Simulation summary

With HSE06 with spin–orbit coupling, we obtain for mobile electrons in half-Heusler PtSbSc a Seebeck coefficient at 300 K (doping 1e+18 per cm³) of -628 μV/K, a Seebeck coefficient at 300 K (doping 1e+19 per cm³) of -430 μV/K, a Seebeck coefficient at 300 K (doping 1e+20 per cm³) of -235 μV/K and a Seebeck coefficient at 300 K (doping 1e+21 per cm³) of -75 μV/K.
With r2SCAN with spin–orbit coupling, we obtain for positive charge carriers (holes) in B₂BiFO₄ in P3₂ (remark: The holes are so heavy that they may hop rather than move in bands, which the calculation assumes) a highest power factor over relaxation time (300 K) of 14 ×10¹⁰ W/(m K² s), a highest power factor over relaxation time (600 K) of 20 ×10¹⁰ W/(m K² s) and a highest power factor over relaxation time (900 K) of 21 ×10¹⁰ W/(m K² s).
With r²SCAN, we obtain for nadorite (ClO₂PbSb) a nearest neighbours (Sb–O) of 2.10 Å, a nearest neighbours (Pb–O) of 2.52 Å and a nearest neighbours (Pb–Cl) of 3.14 Å.
With r²SCAN, we obtain for Cr₂S₃ in P2₁/m (for T = 300 K) a lattice thermal conductivity of 13 W/(m K), an isotopically pure lattice thermal conductivity of 13 W/(m K), a lattice thermal conductivity in 100 nm grains of 7.4 W/(m K), a lattice thermal diffusivity of 6.1 mm²/s, an isochoric heat capacity of 2.07 MJ/(m³ K) and a heat capacity weighted anharmonic linewidth percent of frequency of 0.70. Measurements on Cr2S3 (phase not stated) find a thermal conductivity of 2.43 W/(m K).